r2SCAN run on R3m InGaZnO₄ with W substituted for 6.25% of the Zn atoms (7.7×10²⁰ cm⁻³), layered host with Ga and Zn in separate planes, neutral periodic dopants, undoped r2SCAN lattice kept, Wyckoff site symmetry 3m, no SOC (remark: not checked against measurements) finished: band center of the lowest minority-spin W d-derived CB state above the valence-band maximum = 4.34 eV, bottom of the lowest-lying minority-spin tungsten d band in the conduction band above the valence-band edge = 4.25 eV, top of the lowest spin-minority W d-derived band in the CB, measured from the VBM = 4.44 eV, percent occupancy of the lowest minority-spin W d resonant level in the conduction band = 0.0 %, W character of the lowest minority spin W d-derived conduction-band level = 60 %
r2SCAN run on rutile GeO2 (P42/mnm) with W on 2.08% of the Ge sites (7.5×10²⁰ cm⁻³), periodic array of neutral dopants, at the undoped r2SCAN lattice, site symmetry mmm, no spin-orbit coupling (remark: not checked against measurements; another form is close in energy, and other methods may prefer it; dopant states pin the Fermi level, so the carrier count is an estimate) finished: band center of the lowest minority-spin W d-derived CB state above the valence-band maximum = 3.88 eV, bottom of the lowest-lying minority-spin tungsten d band in the conduction band above the valence-band edge = 3.85 eV, top of the lowest spin-minority W d-derived band in the CB, measured from the VBM = 3.92 eV, percent occupancy of the lowest minority-spin W d resonant level in the conduction band = 0.0 %, W character of the lowest minority spin W d-derived conduction-band level = 65 %